Task: estimate the r2SCAN meta-GGA result for rhombohedral U3P3S (R3c).
Answer: heat of formation -1.4 eV atom⁻¹

Task: estimate the GGA-PBE result for tetragonal LaRhP (I-4m2).
Answer: heat of formation -1.1 eV atom⁻¹

Q: What does r2SCAN meta-GGA give for cubic Nb3Ni20Be6 (Fm-3m)?
A: The heat of formation is -0.2 eV atom⁻¹.

Task: estimate the r2SCAN+U result for perovskite NaCoF3.
Answer: heat of formation -2.6 eV atom⁻¹

Q: What does r2SCAN meta-GGA give for NiPd6Zn2Tl (P4/nmm)?
A: The heat of formation is -0.3 eV atom⁻¹.

Q: What does r2SCAN+U give for monoclinic CsKMnGa4O9 (Cm)?
A: The heat of formation is -2.1 eV atom⁻¹.

Q: What does r2SCAN meta-GGA give for Pb2Tm2Te3S2 (R-3m)?
A: The heat of formation is -1.4 eV atom⁻¹.

Q: What does r2SCAN meta-GGA give for La2CoPtO6 (R-3)?
A: The heat of formation is -2.4 eV atom⁻¹.

Task: estimate the r2SCAN+U+rVV10 result for orthorhombic CsVO(OH)2 (Cmcm).
Answer: heat of formation -1.7 eV atom⁻¹

Task: estimate the r2SCAN meta-GGA result for CuAlS2 (Pna21).
Answer: heat of formation -1.0 eV atom⁻¹

Q: What does r2SCAN+rVV10 give for tetragonal GdRu2Si2 (I4/mmm)?
A: The heat of formation is -0.9 eV atom⁻¹.

Task: estimate the r2SCAN meta-GGA result for rhombohedral Y2AgF7 (R-3m).
Answer: heat of formation -3.8 eV atom⁻¹